When an O atom (bonded to 1 Ga and 3 Zn; 3.08 Å from the defect) at interstitial H (charge -1; as a hydroxyl; nearest metals Ga at 2.5 Å, Ga at 2.5 Å, Ga at 2.5 Å, Zn at 2.6 Å and Ga at 3.2 Å) in amorphous Ga-Zn mixed oxide with a molar Ga-to-Zn ratio of 5:1 is calculated with r²SCAN (remark: not checked against measurements; a learned potential made the glass; metals trap two of the electrons; without the cell's charged background, about 0.2 eV higher per unit of positive charge; with the core hole its sign may differ), the initial-state O 1s core-level binding energy shift relative to the O average in the defect-free film is -0.53 eV and the initial-state O 1s core-level binding energy shift relative to the same atom in the defect-free structure is 0.02 eV.

We ran r²SCAN on an O atom (bonded to 2 In and 2 Ga; to 1 In and 2 Ga without the defect; 2.43 Å from the defect) at interstitial H (charge -1; as H on metal; nearest metals Ga at 1.6 Å, Ga at 2.3 Å, Ga at 2.4 Å, Ga at 2.8 Å and Ga at 3.0 Å) in amorphous In-Ga mixed oxide with a molar In-to-Ga ratio of 1:5 (remark: not checked against measurements; a learned potential made the glass; usually not the lowest form at this charge; without the cell's charged background, about 0.2 eV higher per unit of positive charge; with the core hole its sign may differ) and found that its initial-state O 1s core-level binding energy shift relative to the O average in the defect-free film is -0.53 eV and its initial-state O 1s core-level binding energy shift relative to the same atom in the defect-free structure is -0.20 eV.